{"compound": "MgGa₃SnP₅", "space_group": "P1, #1", "method": "r²SCAN", "ΔHf [eV atom⁻¹]": -0.5}